Simulation summary

V₃W₂ (space group R3̄m) / PBEsol / elastic constant C33 315.8 GPa / elastic constant C44 85.44 GPa / Poisson's ratio (Hill average) 0.373 / longitudinal speed of sound in a polycrystal 5.214 km/s / transverse speed of sound in a polycrystal 2.348 km/s / elastic Debye temperature 327.1 K
PdTeSe (space group P2₁/m) / PBEsol / density of states within about 0.2 eV of the Fermi level 0.438 states/eV per atom / Drude plasma energy (mean over directions) 5.140 eV / resistivity times mean free path, ρλ (mean over directions) 13.94 10⁻¹⁶ Ω m² / energy relative to the P3m1 structure 11.94 meV/atom
SbRuF₆ (space group R3̄) / PBEsol / bulk modulus 16 GPa
PbFCl-type LaSeF (space group P4/nmm) / PBEsol / electron effective mass 0.43 m_e